## melt-quenched amorphous Sb48Te29Se23
r²SCAN+rVV10 results
remark: a learned potential made the glass; its conductivities tend to be high
glass-limit thermal conductivity at 300 K from Cahill's formula: 0.25 W/(m K)
high-temperature minimum thermal conductivity (Cahill model): 0.26 W/(m K)
longitudinal acoustic (LA) sound velocity vLA: 2.28 km s⁻¹
transverse sound velocity vt: 1.23 km s⁻¹

## melt-quenched amorphous (HfO2)0.583(SiO2)0.274(Y2O3)0.109(La2O3)0.034
r²SCAN+rVV10 results
remark: a learned potential made the glass
glass-limit thermal conductivity at 300 K from Cahill's formula: 0.91 W/(m K)
high-temperature minimum thermal conductivity (Cahill model): 1.0 W/(m K)
longitudinal acoustic (LA) sound velocity vLA: 4.86 km s⁻¹
transverse sound velocity vt: 2.56 km s⁻¹

## amorphous C56H44 at 1.779 g/cm³
r²SCAN+rVV10 results
remark: a learned potential made the glass
glass-limit thermal conductivity at 300 K from Cahill's formula: 1.8 W/(m K)
high-temperature minimum thermal conductivity (Cahill model): 2.9 W/(m K)
longitudinal acoustic (LA) sound velocity vLA: 8.98 km s⁻¹
transverse sound velocity vt: 4.74 km s⁻¹

## melt-quenched amorphous (Al2O3)0.449(ZrO2)0.348(MgO)0.203
r²SCAN+rVV10 results
remark: a learned potential made the glass
glass-limit thermal conductivity at 300 K from Cahill's formula: 1.3 W/(m K)
high-temperature minimum thermal conductivity (Cahill model): 1.6 W/(m K)
longitudinal acoustic (LA) sound velocity vLA: 7.06 km s⁻¹
transverse sound velocity vt: 3.77 km s⁻¹

## melt-quenched amorphous Ge15As22Te63
r²SCAN+rVV10 results
remark: a learned potential made the glass; its conductivities tend to be high
glass-limit thermal conductivity at 300 K from Cahill's formula: 0.25 W/(m K)
high-temperature minimum thermal conductivity (Cahill model): 0.25 W/(m K)
longitudinal acoustic (LA) sound velocity vLA: 2.25 km s⁻¹
transverse sound velocity vt: 1.22 km s⁻¹

## melt-quenched amorphous Sb5Se95
r²SCAN+rVV10 results
remark: a learned potential made the glass; its conductivities tend to be high
glass-limit thermal conductivity at 300 K from Cahill's formula: 0.22 W/(m K)
high-temperature minimum thermal conductivity (Cahill model): 0.22 W/(m K)
longitudinal acoustic (LA) sound velocity vLA: 1.96 km s⁻¹
transverse sound velocity vt: 1.02 km s⁻¹

## melt-quenched amorphous (ZnO)0.701(In2O3)0.201(Al2O3)0.097
r²SCAN+rVV10 results
remark: a learned potential made the glass
glass-limit thermal conductivity at 300 K from Cahill's formula: 0.95 W/(m K)
high-temperature minimum thermal conductivity (Cahill model): 1.1 W/(m K)
longitudinal acoustic (LA) sound velocity vLA: 5.25 km s⁻¹
transverse sound velocity vt: 2.59 km s⁻¹

## amorphous Si59Sr24La17 oxynitride with 34% N
r²SCAN+rVV10 results
remark: a learned potential made the glass
glass-limit thermal conductivity at 300 K from Cahill's formula: 0.95 W/(m K)
high-temperature minimum thermal conductivity (Cahill model): 1.1 W/(m K)
longitudinal acoustic (LA) sound velocity vLA: 5.44 km s⁻¹
transverse sound velocity vt: 2.95 km s⁻¹

## amorphous Sb9Te54Se37
r²SCAN+rVV10 results
remark: a learned potential made the glass; its conductivities tend to be high
glass-limit thermal conductivity at 300 K from Cahill's formula: 0.23 W/(m K)
high-temperature minimum thermal conductivity (Cahill model): 0.23 W/(m K)
longitudinal acoustic (LA) sound velocity vLA: 2.11 km s⁻¹
transverse sound velocity vt: 1.14 km s⁻¹

## melt-quenched amorphous Si0.87Al0.13O0.908N0.685
r²SCAN+rVV10 results
remark: a learned potential made the glass
glass-limit thermal conductivity at 300 K from Cahill's formula: 1.4 W/(m K)
high-temperature minimum thermal conductivity (Cahill model): 1.8 W/(m K)
longitudinal acoustic (LA) sound velocity vLA: 8.04 km s⁻¹
transverse sound velocity vt: 4.65 km s⁻¹

## melt-quenched amorphous Ge34Si31Se35
r²SCAN+rVV10 results
remark: a learned potential made the glass; its conductivities tend to be high
glass-limit thermal conductivity at 300 K from Cahill's formula: 0.52 W/(m K)
high-temperature minimum thermal conductivity (Cahill model): 0.54 W/(m K)
longitudinal acoustic (LA) sound velocity vLA: 3.88 km s⁻¹
transverse sound velocity vt: 2.23 km s⁻¹

## melt-quenched amorphous Al0.56Hf0.29La0.15O1.344N0.201
r²SCAN+rVV10 results
remark: a learned potential made the glass
glass-limit thermal conductivity at 300 K from Cahill's formula: 1.0 W/(m K)
high-temperature minimum thermal conductivity (Cahill model): 1.2 W/(m K)
longitudinal acoustic (LA) sound velocity vLA: 5.55 km s⁻¹
transverse sound velocity vt: 2.92 km s⁻¹